DFT results

Compound & Symmetry & Functional & Result \\
\hline
cubic perovskite strontium metasilicate & - & HSE06 & calculated smallest direct gap 5.41 eV \\
K2Se2S & No. 36 & HSE06 & calculated smallest direct gap 2.02 eV \\
lutetium(III) telluride & No. 36 & HSE06 & calculated smallest direct gap 2.09 eV \\
SnSiS3 & No. 62 & HSE06 & calculated smallest direct gap 2.32 eV \\
cesium scandium molybdate & No. 164 & r²SCAN & calculated smallest direct gap 4.13 eV \\
tantalum oxyphosphate & No. 63 & HSE06 & calculated smallest direct gap 4.67 eV \\
BaCdI4 & P4/nbm & HSE06+D3 & calculated smallest direct gap 3.65 eV; calculated density 5.21 g/cc; E_compound − E_competing phases 43 meV atom⁻¹ \\
PbThF8 & P-4 & HSE06 & calculated smallest direct gap 5.03 eV \\